First-principles data

LC-ωPBE predicts that an N dangling bond (backed by two Si) near the interface of Si3N4 on Si(001) (0.4 Å into the Si from interface 1, total charge 0, reaction: N• + H2 → N-H + H) (remark: one path at one site in one model; the released atom ends up bonded, not free; not checked against measurements) has an energy of the transition state relative to the neutral dangling bond alone and H2 in the gas of 1.26 eV and a reaction energy from separated reactants to separated products of 0.00 eV. DFT-HSE06 predicts that a near-interface C dangling bond with three Si neighbours in SiO2 on the polar 4H-SiC surfaces (0.8 Å into the 4H-SiC from interface 2, the C face, (000-1), of 4H-SiC against SiO2, total charge 0, reaction: C• + H2 → C-H + H) (remark: one path at one site in one model; the H2 is bound to the site; the released atom ends up bonded, not free; a doubtful saddle; no saddle lies above both ends; this method missed its lab check) has an energy of the transition state relative to the neutral dangling bond alone and H2 in the gas of 1.14 eV. HISS gives a •N=Si2 center near the Si3N4 interface with polar GaN surfaces (1.8 Å into the amorphous Si3N4 from interface 2, the N face, (000-1), of GaN against Si3N4, total charge 0, reaction: among the atoms of N• + H2, a step that breaks N-H and N-H and forms N-H) (remark: one path at one site in one model; a more direct path may be much lower; an end point may not be fully relaxed; more than one step, with one saddle converged; not checked against measurements) an energy of the transition state relative to the neutral dangling bond alone and H2 in the gas of 0.20 eV. HISS predicts that a Ge dangling bond (backed by three Ge) near the interface of GeO2 on Ge(001) (1.5 Å into the Ge from interface 2, total charge 0, reaction: Ge• + H2 → Ge-H + H) (remark: one path at one site in one model; the released atom ends up bonded, not free; not checked against measurements) has an energy of the transition state relative to the neutral dangling bond alone and H2 in the gas of 1.20 eV, an energy of the final state relative to the neutral dangling bond alone and H2 in the gas of 1.00 eV and a reaction energy from separated reactants to separated products of 1.34 eV. LC-ωPBE predicts that a Si dangling bond (backed by three Si, a centre of the Pb family) near the interface of Si4O5N2/Si(001) interface (0.9 Å into the Si from interface 1, total charge 0, reaction: Si• + H2 → Si-H + H) (remark: one path at one site in one model; the released atom ends up bonded, not free; the same calculation in HSE06 missed its lab check) has an energy of the transition state relative to the neutral dangling bond alone and H2 in the gas of 1.29 eV, an energy of the final state relative to the neutral dangling bond alone and H2 in the gas of 0.74 eV and a reaction energy from separated reactants to separated products of 1.23 eV. DFT-HSE06 gives a near-interfacial As-centered dangling bond (back-bond atoms: 2 Ga) in Al2O3-covered, As-terminated GaAs(001) (0.7 Å into the GaAs from interface 1, the upper As-terminated (001) face of GaAs against Al2O3, total charge 0, reaction: As• + H2 → As-H + H) (remark: one path at one site in one model; a route with other bond changes is lower; the released atom ends up bonded, not free; not checked against measurements) an energy of the transition state relative to the neutral dangling bond alone and H2 in the gas of 0.76 eV. DFT-r2SCAN gives a near-interface Si dangling bond with two O and one Si back-bonds at SiO2 on Si(111) (1.4 Å into the amorphous SiO2 from interface 1, total charge 0, reaction: Si• + H2 → Si-H + H) (remark: one path at one site in one model; the released atom ends up bonded, not free; an end point may not be fully relaxed; more than one step, with one saddle converged; the same calculation in HSE06 missed its lab check) an energy of the transition state relative to the neutral dangling bond alone and H2 in the gas of 0.58 eV. HISS predicts that an N dangling bond (backed by two Ga and one Al) near the interface of Al2O3 on Al0.25Ga0.75N(0001) (1.1 Å into the Al0.25Ga0.75N from interface 2, the N face, (000-1), of Al0.25Ga0.75N against Al2O3, total charge 0, reaction: N• + H2 → N-H + H) (remark: one path at one site in one model; a doubtful saddle; no saddle lies above both ends; not checked against measurements) has an energy of the transition state relative to the neutral dangling bond alone and H2 in the gas of 0.78 eV.